DFT results

Task: estimate the DFT-PBE result for Mg₂ZnS₃ (space group #156).
Answer: D_calc 2.634 g/cm3, mean nearest-neighbour distance 2.408 Å, lattice parameter along the a axis 3.965 Å, unit-cell parameter c 9.731 Å and avg. NN distance at the Mg site (4 neighbors) 2.447 Å

Task: estimate the PBE0 result for BaCaTi2O6 (space group P4/mmm) (P4/mmm order with 67% unlike pairs) (remark: doubtful: it includes the strain energy of another functional's geometry).
Answer: ΔE vs. Fm3̄m order -7.392 meV/atom

Task: estimate the PBE+D3(BJ) result for AsBiSe₂Te (space group #160).
Answer: formation enthalpy -0.17 eV per atom

Q: What does DFT-PBE give for SnGeSi (space group Cm)?
A: The shortest Si–neighbor distance in the first coordination shell is 2.363 Å and the longest center-to-vertex distance in the Si coordination polyhedron is 2.627 Å.

Task: estimate the DFT-PBE result for rutile TaO₂ (space group #136).
Answer: density of states within about 0.2 eV of the Fermi energy 0.402 states/eV per atom

Q: What does DFT-PBE give for Sn2SbTaO6 (space group Amm2)?
A: The computed band gap Eg is 1.26 eV.

Task: estimate the DFT-PBEsol result for Al₃B₃N₅Sb (space group #8).
Answer: D_calc 3.796 g/cm3, mean nearest-neighbour distance 1.686 Å, lattice parameter along the a axis 13.64 Å, lattice parameter b 2.973 Å, unit-cell parameter c 7.018 Å and lattice parameter β (conventional cell) 110.3 deg

Task: estimate the WC result for RbPb₂PBr₂ (space group #187) (+2% biaxial strain in the (0001) plane) (remark: doubtful: the gap is so narrow that the bands may be crossed or inverted).
Answer: computed smallest direct gap 0.086 eV

Q: What does PBE+D3(BJ) give for WSeTe (space group #186) (-0.75% biaxial strain in the (0001) plane)?
A: The strain along the (0001) plane normal is 0.310 %.

Q: What does MACE-MPA-0 (machine-learned potential) give for W₂AlNi (space group #25) (at 8 GPa)?
A: The cell volume per atom is 13.7 Å3/atom.

Task: estimate the DFT-PBE result for Li2TaNbO6 (space group R-3) (at 2.5 GPa).
Answer: ΔV/V -1.679 %

Task: estimate the AM05 result for WC-type ZrS (remark: doubtful).
Answer: density of states within about 0.2 eV of the Fermi energy 0.121 states/eV per atom